We ran PET-MAD-S 1.6 (machine-learned potential) on monoclinic Mo3 Ta1 W2 in Pm, no. 6 (uniaxial strain ∥ [100]: -1.5%) and found that its volume is 16.0 Å³ per atom.

We ran PBEsol on tetragonal Ba2 Ca2 Hg1 O8 Zn3 in P4/mmm, no. 123 and found that its lattice constant a is 3.953 Å, its lattice constant c is 15.32 Å, its density is 6.100 g/cm³, its mean distance to the nearest neighbour is 2.137 Å, its shortest distance from Hg to its first shell of neighbours is 2.001 Å and its longest distance from Hg to its first shell of neighbours is 2.001 Å.

We ran RPBE on B2 CoAl in Pm$\bar{3}$m, no. 221 (uniaxial strain ∥ [111]: -1%) and found that its volume is 11.9 Å³ per atom.

We ran SevenNet-0 (machine-learned potential) on tetragonal ordered W$_{0.5}$Mo$_{0.5}$O$_{3}$ in P4cc, no. 103 (uniaxial strain ∥ [001]: +1.5%, transverse dimensions constant) and found that its energy relative to the unstrained cell is 1.417 meV/atom and its uniaxial stress, positive in tension is 1.971 GPa.